1. TaHf2Cr4Mo in Pmmm, on the lattice of TaNb2Cr4Mo: HSE06 computed VBM–CBM gap 0.0 eV
2. Co6Mn3CrNb2 in C2/m: HISS computed VBM–CBM gap 0.0 eV
3. AgCo4Ir in P3m1: TPSS computed VBM–CBM gap 0.0 eV
4. InSbSe4 in P-1: r2SCAN+D3(BJ) computed VBM–CBM gap 0.0 eV